First-principles data

Crystal	Symmetry	System	Functional	Remark	Result
Al3V	I4/mmm	V on Al's site, the 4d Al site, D022 structure	r2SCAN + dilute-defect thermodynamics	not checked against measurements; it's magnetic in only some functionals	effective defect formation energy in the stoichiometric compound at low temperature 1.70 eV
hydrogenated amorphous silicon carbonitride (SiCN:H) with 39% H (modelled as Si36N22C28H54)	-	one H2O molecule, at one cell's bottleneck, centred 2 Å from the nearest atom of the undisturbed glass, closest contact H to H 1.92 Å	transition-state theory on r2SCAN+rVV10	not checked against measurements; the glass is a bond-switching model; for the intact gas, which may also react with the glass; uncertain by an order of magnitude or more; a real film may be far more permeable	log₁₀[P/(mol m⁻¹ s⁻¹ Pa⁻¹)] (that cell, dilute gas, 200 °C) -13.3; log₁₀[P/(mol m⁻¹ s⁻¹ Pa⁻¹)] (that cell, dilute gas, 400 °C) -13.6
gas-phase reaction Sn(NH2)3(NMe2) → Sn(NH2)2(NMe2) + NH2	-	-	ωB97M-V//PBE0-D3(BJ)	not checked against measurements	bond dissociation enthalpy at 298 K 302.1 kJ/mol; free energy change ΔG for the reaction at 298 K, 1 bar 252 kJ/mol; free energy change ΔG for the reaction at 500 K, 1 bar 218 kJ/mol; free energy change ΔG for the reaction at 700 K, 1 bar 184 kJ/mol
Ge-Si bond breaking by H2O in the water-solvated Ge(GeH3)(SiH3)(OH)-SiH3 cluster model of SiGe	-	3 further explicit waters, in pure water, direct path with no adduct	PBE0-D3(BJ)/SMD//B3LYP-D4	this method missed its lab check; the change with temperature is unreliable; ωB97M-V's barriers for Ge and SiGe are far above those from measured etch rates	log10(k_Eyring/s⁻¹) per bond at 80 °C in pure water -12.4; log10(k_Eyring/s⁻¹) per bond at 160 °C in pure water -9.2
bare (010) surface of NiSi (space group Pnma, b < a and b < c)	-	surface Si atom (bonded to 4 Ni and Si, and to O of the adsorbate; 0.1 Å below the adsorbate-free surface's top heavy atom; one of 2 alike) beside intact adsorbed hexafluoroacetylacetone (enol), coverage 0.89 per nm²	r2SCAN+rVV10	the thin slab distorts; the surface is metastable, as it has a lower form	minimum Si–Ni bond length 2.23 Å; longest Si–Ni bond length 2.41 Å; Si–Si bond length 2.48 Å; substrate–adsorbate bond distance d(Si–O) 1.83 Å
polar orthorhombic (Pca21) HfO2 with La on 3.12% of the cation sites and F on 1.56% of the anion sites	-	stress-free, one quasi-random Hf31LaO63F cell, single domain, axis 1 the long one and 3 along the polarization as counted from fluorite	LDA	not checked against measurements	stiffness coefficient C11 416 GPa; stiffness coefficient C22 407 GPa; stiffness coefficient C33 387 GPa; stiffness coefficient C23 141 GPa; stiffness coefficient C13 132 GPa; stiffness coefficient C12 170 GPa
gaseous InMe(OAc)⁺	-	singlet, cation of: (acetato)(methyl)indium	ωB97X-D3(BJ)	-	net Hirshfeld charge on the In atom 1.00 e; total Hirshfeld charge of the methyl group 0.07 e; Hirshfeld charge on the acetato ligand -0.07 e
gaseous Si(OMe)3(O2CH)	-	name: (formato)trimethoxysilane	ωB97M-V//ωB97X-D3(BJ)	the ion is at best metastable	C(2p) character of the attached electron's orbital at the anion's equilibrium geometry 52 %; O(2p) character of the attached electron's orbital at the anion's equilibrium geometry 31 %; C(2s) character of the attached electron's orbital at the anion's equilibrium geometry 6 %; root-mean-square radius of the excess electron's orbital at the optimized anion geometry 1.5 Å